Computed values

Compound  Symmetry  System  Functional  Surface energy per unit area [J m⁻²]
ScFeOs2Al2  P-3m1  (10-10) surface  r2SCAN  2.25